crystal, space group, system, theory, remark, result
the gas-phase ion-pair formation e⁻ + WF5Cl → WF4Cl⁺ + F⁻ + e⁻, -, -, r²SCAN-D4//ωB97X-D3(BJ), not checked against measurements, thermochemical onset at 0 K 10.28 eV
bare Mo(110), -, "O atom (bonded to H and C, and to Mo of the surface) of intact adsorbed HCOOH, coverage 0.89 per nm²", RPBE ΔSCF on r²SCAN+rVV10 geometries, -, O 1s core-level binding energy relative to E_F (calibrated against one experimental peak) 533.16 eV
amorphous SiO2 with 4.1 OH/nm², -, "reaction O-[C4H12NSi]* + Zr(NMe2)4 → O-Zr(NMe2)3* + [C4H12NSi]NMe2 (Zr(NMe2)4 = tetrakis(dimethylamido)zirconium) at a full inhibitor layer of bis(dimethylamino)dimethylsilane (bound by SiMe2(NMe2)2 + H* → SiC4H12N* + C2H7N; 2.1 per nm²), at a gas pressure of 10 Pa, in a 1.45 nm² simulation cell", transition-state theory on ωB97M-V//r²SCAN+rVV10, not checked against measurements; an unconfirmed saddle; one patch of a glass that a learned potential made; the slab has a lower form; with estimated vibrations, "base-10 logarithm of the per-site net rate in s⁻¹ at 150 °C, assuming no competing reactions -16.8; base-10 logarithm of the per-site net rate in s⁻¹ at 250 °C, assuming no competing reactions -14.6; base-10 logarithm of the per-site net rate in s⁻¹ at 350 °C, assuming no competing reactions -13.0"
InGaZnO4 (amorphous), -, "O atom (neighbours Zn at 1.97 Å (which has 4 O), Zn at 2.05 Å (4 O), Zn at 2.06 Å (5 O), In at 2.09 Å (5 O)), sample 1, generated by quenching, no defect introduced, smeared by 1 eV, energy axis anchored to the peak position measured for ZnO", LAK with a full core hole on r²SCAN geometries, such values missed their lab check; a learned potential made the glass, "X-ray absorption onset E_onset at the O K edge (0.25 Mb criterion) 531.96 eV; O K-edge XAS centroid (528–548 eV) 538.38 eV; O K-edge XANES peak energy (peak 1 of 4) 534.8 eV; photon energy of O K-edge absorption peak 2 of 4 537.3 eV; O K-edge XAS peak energy E_peak (3rd of 4) 541.2 eV; E_peak (O K-edge XAS, peak 4 of 4) 543.8 eV"
one Sb atom on free-standing monolayer 1H-WSe2 with one Se vacancy in the upper face, -, "where it lands from above, in a periodic sheet of 80 atoms", HSE06+rVV10 on r²SCAN+rVV10 geometries, -, "HOMO energy relative to the vacuum level on the atom's side -5.52 eV; absolute LUMO level on the vacuum scale, atom side -5.07 eV"
isolated Fe⁰–As⁰ atom pair, -, "lowest state found, referenced to the free atoms", scalar-relativistic MP2, not checked against measurements, energy relative to the separated atoms at R = 0.9 Å 166.8 eV; energy relative to the separated atoms at R = 1.1 Å 61.37 eV; energy relative to the separated atoms at R = 1.2 Å 37.74 eV; energy relative to the separated atoms at R = 1.3 Å 23.14 eV; energy relative to the separated atoms at R = 1.4 Å 13.30 eV; energy relative to the separated atoms at R = 1.5 Å 9.090 eV
"cleavage of oxygen from surface-bound WO2F2, with WOF2 and O both staying adsorbed, on tetragonal WSi2(112) terminated by silicon", -, -, RPBE//rev-vdW-DF2, this method puts whole depositions too far uphill; the surface itself rearranges, reaction energy at infinite separation of the adsorbed species 1.03 eV
the reaction SiI2CH2CHCH2* → CH2CHCH2* + SiI2* on Ni-terminated δ-Ni2Si(100) (axes b < a < c), -, -, harmonic transition-state theory on RPBE//rev-vdW-DF2, -, log10 of the rate constant of the forward reaction in s⁻¹ at 200 °C 3.9; log10 of the rate constant of the forward reaction in s⁻¹ at 300 °C 5.5; log10 of the rate constant of the forward reaction in s⁻¹ at 400 °C 6.6
gas-phase dissociative ionization e⁻ + SnMeEt → SnMe + C2H5⁺ + 2 e⁻, -, -, PBE0-D3(BJ)//ωB97X-D3(BJ), not checked against measurements, thermochemical onset at 0 K 10.25 eV
gas-phase ion-pair formation e⁻ + BH3(PMe3) → BH2(PMe3)⁺ + H⁻ + e⁻, -, -, ωB97M-V//ωB97X-D3(BJ), not checked against measurements, thermochemical onset at 0 K 8.97 eV
(001) silicon with Al2O3 over an interlayer of SiO2, -, Si atom (bonded to 1 H at 1.48 Å and 3 Si at 2.35 to 2.38 Å; 0.6 Å into the Si from the Si/SiO2 interface at the channel's lower face) in a stack, PBEsol ΔSCF on HSE06 geometries, atoms' shifts narrowly missed their lab check; one small model of the interface; the frozen core made Si's shifts 12% too large in test molecules, "Si 2p binding energy shift relative to the average inside the Si layer -0.07 eV; Si 2p XPS shift (initial-state part, referenced to the average peak position inside the Si) -0.30 eV; final-state contribution to the Si 2p core-level shift relative to the mean line inside the silicon 0.23 eV"
3C-SiC, #216, "vacant carbon site adjacent to oxygen replacing carbon (VC–OC), 3C polytype, charge +1, spin 1/2, about Cs symmetry, nucleus: Si with 4 C at 1.88 to 1.89 Å, 3.05 Å from the atom with the most spin, mean of 2 alike", r²SCAN on HSE06 geometries, the isotropic part lacks core polarization, ²⁹Si a_iso -17.8 MHz; axial spin-dipolar term b of the ²⁹Si A-tensor (A∥ = a_iso + 2b) -2.46 MHz